DFT results

V₂Co₂MgO₈ [No. 12], at 600 kelvin
functional: r²SCAN+U
50% thermal conductivity accumulation frequency: 78 1/cm
90% thermal conductivity accumulation frequency: 285 1/cm

hauerite (MnS2) [Pa-3], at 600 K
functional: r2SCAN meta-GGA
50% thermal conductivity accumulation frequency: 59 1/cm
90% thermal conductivity accumulation frequency: 152 1/cm